DFT results

Task: estimate the DFT-r2SCAN result for interstitial H in wurtzite BeO (P63mc) (charge -1).
Answer: on-site force constant of H (softest direction) 10.2 eV/Å², on-site force constant of H (intermediate direction) 15.4 eV/Å² and on-site force constant of H (stiffest direction) 15.4 eV/Å²

Task: estimate the DFT-r2SCAN result for the hydrogen interstitial in zinc-blende boron phosphide (charge state -1).
Answer: on-site force constant of H (in any direction) 4.0 eV/Å²

Task: estimate the DFT-r2SCAN result for the hydrogen interstitial in 3C-gallium phosphide (charge state -1).
Answer: on-site force constant of H (softest direction) 2.4 eV/Å², on-site force constant of H (intermediate direction) 2.4 eV/Å² and on-site force constant of H (stiffest direction) 6.3 eV/Å²

Q: What does DFT-HSE06 give for interstitial H in 4H-SiC (P63mc) (4H polytype, charge +1) (remark: rough, as an atom is too loosely held to be harmonic)?
A: The on-site force constant of H (softest direction) is 1.0 eV/Å², the on-site force constant of H (intermediate direction) is 4.0 eV/Å² and the on-site force constant of H (stiffest direction) is 25.6 eV/Å².

Q: What does DFT-r2SCAN give for the hydrogen interstitial in aluminum antimonide (F-43m) (charge state -1)?
A: The on-site force constant of H (softest direction) is 1.9 eV/Å², the on-site force constant of H (intermediate direction) is 3.7 eV/Å² and the on-site force constant of H (stiffest direction) is 4.6 eV/Å².

Task: estimate the DFT-r2SCAN result for H on N's site in wurtzite AlN (P63mc) (charge -2, H relaxed off the site, like an interstitial beside a vacancy) (remark: its structure depends on the supercell's size).
Answer: on-site force constant of H (softest direction) 3.4 eV/Å², on-site force constant of H (intermediate direction) 5.9 eV/Å² and on-site force constant of H (stiffest direction) 7.9 eV/Å²

Task: estimate the DFT-r2SCAN result for the hydrogen interstitial in diamond-cubic germanium (charge state -1).
Answer: on-site force constant of H (softest direction) 2.0 eV/Å², on-site force constant of H (intermediate direction) 2.0 eV/Å² and on-site force constant of H (stiffest direction) 7.7 eV/Å²

Q: What does DFT-PBEsol give for the hydrogen interstitial in rock-salt magnesium oxide (charge state +1)?
A: The on-site force constant of H (softest direction) is 4.4 eV/Å², the on-site force constant of H (intermediate direction) is 4.4 eV/Å² and the on-site force constant of H (stiffest direction) is 35.9 eV/Å².

Task: estimate the DFT-HSE06 result for the hydrogen interstitial in beta-silicon nitride (charge state +1).
Answer: on-site force constant of H (softest direction) 6.7 eV/Å², on-site force constant of H (intermediate direction) 6.7 eV/Å² and on-site force constant of H (stiffest direction) 21.7 eV/Å²

Task: estimate the DFT-HSE06 result for interstitial H in C (Fd-3m) (neutral, 1 unpaired electron) (remark: from a small supercell, whose images affect the defect strongly).
Answer: on-site force constant of H (softest direction) 3.9 eV/Å², on-site force constant of H (intermediate direction) 3.9 eV/Å² and on-site force constant of H (stiffest direction) 26.3 eV/Å²

Task: estimate the DFT-PBEsol result for the hydrogen interstitial in cubic gallium arsenide (charge state -1) (remark: from a small supercell, whose images affect the defect strongly).
Answer: on-site force constant of H (softest direction) 1.8 eV/Å², on-site force constant of H (intermediate direction) 1.8 eV/Å² and on-site force constant of H (stiffest direction) 6.9 eV/Å²

Q: What does DFT-r2SCAN give for the hydrogen interstitial in zinc-blende Ge0.5Si0.5 (ordered model, q = +1) (remark: rough, as an atom is too loosely held to be harmonic)?
A: The on-site force constant of H (softest direction) is 0.4 eV/Å², the on-site force constant of H (intermediate direction) is 0.4 eV/Å² and the on-site force constant of H (stiffest direction) is 15.1 eV/Å².

Task: estimate the DFT-HSE06 result for the hydrogen interstitial in monoclinic gallium oxide (charge state +1).
Answer: on-site force constant of H (softest direction) 6.9 eV/Å², on-site force constant of H (intermediate direction) 7.4 eV/Å² and on-site force constant of H (stiffest direction) 13.7 eV/Å²

Q: What does DFT-HSE06 give for the hydrogen interstitial in wurtzite zinc oxide (P63mc) (charge state +1) (remark: its small supercell probably lowers the symmetry; rough, as an atom is too loosely held to be harmonic)?
A: The on-site force constant of H (softest direction) is 1.2 eV/Å², the on-site force constant of H (intermediate direction) is 1.2 eV/Å² and the on-site force constant of H (stiffest direction) is 52.7 eV/Å².

Task: estimate the DFT-r2SCAN result for hydrogen on the oxygen site in indium gallium zinc oxide (R3m) (modeled as an ordered structure, defect of charge +1 at the oxygen site surrounded by 1 Ga and 3 Zn atoms).
Answer: on-site force constant of H (softest direction) 2.5 eV/Å², on-site force constant of H (intermediate direction) 3.0 eV/Å² and on-site force constant of H (stiffest direction) 3.1 eV/Å²

Task: estimate the DFT-PBEsol result for interstitial H in BN (F-43m) (neutral, 1 unpaired electron) (remark: from a small supercell, whose images affect the defect strongly).
Answer: on-site force constant of H (softest direction) 3.0 eV/Å², on-site force constant of H (intermediate direction) 3.0 eV/Å² and on-site force constant of H (stiffest direction) 29.6 eV/Å²

Q: What does DFT-HSE06 give for hydrogen on the antimony site in zinc-blende gallium antimonide (charge state -2, H relaxed off-center, resembling an interstitial–vacancy pair) (remark: from a small supercell, whose images affect the defect strongly; rough, as an atom is too loosely held to be harmonic)?
A: The on-site force constant of H (softest direction) is 0.8 eV/Å², the on-site force constant of H (intermediate direction) is 1.9 eV/Å² and the on-site force constant of H (stiffest direction) is 10.1 eV/Å².

Task: estimate the DFT-HSE06 result for hydrogen on the arsenic site in c-boron arsenide (defect charge -1, 1 unpaired spin, with off-site relaxation of H).
Answer: on-site force constant of H (softest direction) 2.5 eV/Å², on-site force constant of H (intermediate direction) 2.8 eV/Å² and on-site force constant of H (stiffest direction) 22.9 eV/Å²

Q: What does DFT-r2SCAN give for hydrogen on the oxygen site in alpha-alumina (charge state +1)?
A: The on-site force constant of H (softest direction) is 3.5 eV/Å², the on-site force constant of H (intermediate direction) is 4.7 eV/Å² and the on-site force constant of H (stiffest direction) is 6.0 eV/Å².

Q: What does DFT-r2SCAN give for H on P's site in zinc-blende AlP (F-43m) (charge +2, H relaxed off the site)?
A: The on-site force constant of H (softest direction) is 1.8 eV/Å², the on-site force constant of H (intermediate direction) is 2.1 eV/Å² and the on-site force constant of H (stiffest direction) is 2.6 eV/Å².

Q: What does DFT-HSE06 give for the hydrogen interstitial in wurtzite indium nitride (P63mc) (charge state +1) (remark: from a small supercell, whose images affect the defect strongly; rough, as an atom is too loosely held to be harmonic)?
A: The on-site force constant of H (softest direction) is 2.6 eV/Å², the on-site force constant of H (intermediate direction) is 2.6 eV/Å² and the on-site force constant of H (stiffest direction) is 37.4 eV/Å².